| Compound | Case | Method | Remark | 0 K thermochemical threshold energy [eV] |
|---|---|---|---|---|
| the gas-phase dissociative ionization e⁻ + Mo(SiMe3)F5 → Mo(SiMe3)F4 + F⁺ + 2 e⁻ | - | r2SCAN-D4//ωB97X-D3(BJ) | not checked against measurements; the neutral has a lower form | 21.50 |
| e + As(O)H₂ → O + AsH₂+ + 2e (dissociative ionization, gas phase) | - | B2GP-PLYP-D3(BJ)//ωB97X-D3(BJ) | not checked against measurements | 12.51 |
| gas-phase dissociative electron attachment e⁻ + Al(vinyl)3 → Al(vinyl)2 + C2H3⁻ | - | PBE0-D3(BJ)//ωB97X-D3(BJ) | not checked against measurements | 3.24 |
| dissociative electron attachment to gas-phase SnCl₄(THF) yielding Cl⁻ and SnCl₃(THF) | thf: tetrahydrofuran | B2GP-PLYP-D3(BJ)//ωB97X-D3(BJ) | not checked against measurements | -0.12 |
| I atom elimination from SiClI upon gas-phase electron capture to leave the SiCl⁻ anion | - | CCSD(T)//ωB97X-D3(BJ) | not checked against measurements | 1.64 |
| gas-phase ion-pair formation e⁻ + SiF(NMe2)3 → SiF(NMe2)2⁺ + NMe2⁻ + e⁻ | - | ωB97M-V//ωB97X-D3(BJ) | not checked against measurements | 9.70 |
| the gas-phase dissociative ionization e⁻ + TeHCl → TeCl⁺ + H + 2 e⁻ | - | B2GP-PLYP-D3(BJ)//ωB97X-D3(BJ) | not checked against measurements | 11.29 |
| gas-phase dissociative electron attachment e⁻ + IrCp(CO)(PMe3) → Ir(CO)(PMe3) + Cp⁻ | - | ωB97M-V//ωB97X-D3(BJ) | not checked against measurements | 2.17 |
| gas-phase dissociative electron attachment e⁻ + HfCp(OH)2 → HfCp(OH) + OH⁻ | - | ωB97M-V//ωB97X-D3(BJ) | not checked against measurements; spin-contaminated | 3.74 |
| O atom elimination from GeOI₂ upon gas-phase electron capture to leave the GeI₂⁻ anion | - | CCSD(T)//ωB97X-D3(BJ) | not checked against measurements | 1.78 |
| the gas-phase dissociative electron attachment e⁻ + SnH3(NHtBu) → SnH3⁻ + NHtBu | - | PBE0-D3(BJ)//ωB97X-D3(BJ) | not checked against measurements | 0.92 |
| the gas-phase dissociative electron attachment e⁻ + AlF3(py) → AlF2(py)⁻ + F | py: pyridine | B2GP-PLYP-D3(BJ)//ωB97X-D3(BJ) | not checked against measurements; a ground state's spin is unsure | 6.23 |